Within r2SCAN, In3Cu5O4 (Cm) is found to have a lattice parameter a of 5.932 Å, a lattice constant b of 6.217 Å, a lattice constant c of 10.30 Å, a density of 6.348 g/cc, an average nearest-neighbour interatomic distance of 1.924 Å and an angle β between the conventional lattice vectors a and c of 90.69 deg.
Within LDA, TlInI2 (P4/mmm) is found to have a conduction-band effective mass of 0.26 m0.